First-principles data

Compound  Space group  Case  lab value  Functional  Result
tetragonal MoO8Pb2W  I-4  -  -  PBE  reciprocal of the direction-averaged inverse hole effective mass 1.551 m_0; G_Hill 22.94 GPa; aggregate Young's modulus Y (VRH) 61.59 GPa; highest Gamma-point phonon wavenumber of the calculated cell 888.3 cm-1; ΔH_mix relative to PbWO4 (I41/a) and PbMoO4 (I41/a) 0.131 meV/atom; ν_VRH 0.343
cubic Au  Fm-3m  (001) face, t_film = 10.2 Å  -  RPBE  DOS near E_F (about ±0.2 eV) 0.259 states/eV per atom
HfTiSi2  P21/m  (010) surface, 7.4 Å film  -  LDA  work function Φ 3.77 eV
trigonal Al3As3Ga3P2Sb  P31m  -  -  r2SCAN  reciprocal of the direction-averaged inverse hole effective mass 0.268 m_0; highest Gamma-point phonon wavenumber of the calculated cell 406.5 cm-1; ΔH_mix relative to GaAlAsSb (P3m1) and GaAlAsP (P3m1) -4.444 meV/atom
hexagonal Sc2SeTe2  P-6m2  neutral Sc interstitial, 35-atom simulation cell  -  PBE  max. displacement of host atoms 2.662 Å
4H-CSi  -  (10-10) face, d_slab = 8.0 Å, hydrogen termination  bulk CSi (4H, P63mc): band gap = 3.2 eV (indirect)  PBEsol  theoretical E_g 2.63 eV
rhombohedral O2PbSn  R3m  (11-20) face, t_film = 3.8 Å  -  PBE  theoretical E_g 2.12 eV
PdAu  P2/m  (001) surface, 18.4 Å film  -  PBEsol  work function Φ 5.42 eV